Simulation summary

## parascandolaite (MgKF3), Hg_K center, 1 in 7
DFT (LDA) results
net spin magnetisation per cell: 1 Bohr magnetons
highest spin moment of any atom: 0.778 Bohr magnetons

## hexagonal MoSSe (P-6m2), neutral Mo_S center, under +2% of biaxial strain in the (0001) plane, 24-atom cell
rSCAN results
net spin magnetisation per cell: 2 Bohr magnetons
highest spin moment of any atom: 2.046 Bohr magnetons

## SnSi4C5 (P3m1), neutral Si vacancy (site 3 of 4), 30-atom cell
DFT-PBEsol results
remark: doubtful: the moment doesn't fit the electron count, so bands are partly filled on this k-mesh
net spin magnetisation per cell: 0.723 Bohr magnetons
highest spin moment of any atom: 0.278 Bohr magnetons

## rhombohedral Ga2ScInO6 (gallium scandium indium oxide) (R3), neutral V_Sc center, 40-atom cell
DFT-PBEsol results
net spin magnetisation per cell: 3 Bohr magnetons
highest spin moment of any atom: 0.389 Bohr magnetons

## AgP2BiS6, Si_P center (site 1 of 2) in a sheet, 1 in 6
DFT-HSE06 results
remark: doubtful
net spin magnetisation per cell: 1 Bohr magnetons

## cubic ordered Sr0.25Ca0.75F2 (Pm-3m), O_F center, 12.5% O
vdW-DF-cx results
net spin magnetisation per cell: 1 Bohr magnetons
highest spin moment of any atom: 0.697 Bohr magnetons

## rutile MnF2 (P42/mnm), Cr substituting for Mn, 1 in 8
PBE+U results
net spin magnetisation per cell: 1 Bohr magnetons
highest spin moment of any atom: 4.678 Bohr magnetons

## WZ AlAs, Si_Al center, 4.17% Si
DFT-PBE results
remark: doubtful
net spin magnetisation per cell: 0.234 Bohr magnetons
highest spin moment of any atom: 0.026 Bohr magnetons

## orthorhombic PbBaS2O8 (Pmc2_1), neutral V_S center (site 2 of 2), 24-atom cell
optB86b-vdW results
net spin magnetisation per cell: 2 Bohr magnetons
highest spin moment of any atom: 0.778 Bohr magnetons

## Ni2SiO4 (Fd-3m), Sb substituting for Si, 1 in 4
DFT-PBEsol results
remark: doubtful: the moment doesn't fit the electron count, so bands are partly filled on this k-mesh
net spin magnetisation per cell: 15.11 Bohr magnetons
highest spin moment of any atom: 1.512 Bohr magnetons

## rhombohedral ordered YSc0.5Ga0.5N2 (R-3m), Ca_Y center, 25% Ca
vdW-DF-C09 results
remark: doubtful: a missing or small moment may come from starting with too little spin, or none
net spin magnetisation per cell: 0.000 Bohr magnetons
highest spin moment of any atom: 0.000 Bohr magnetons

## Cu2InAlO4 (C2/m), neutral In vacancy, under -0.5% of biaxial strain in the (001) plane (on the ordered crystal's own axes), 32-atom cell
DFT-PBEsol results
net spin magnetisation per cell: 2.998 Bohr magnetons
highest spin moment of any atom: 0.236 Bohr magnetons